1. cubic lead hafnate, Pmmm initial structure: DFT (PBEsol) energy difference ΔE with respect to the Pm-3m phase 0.00 meV/atom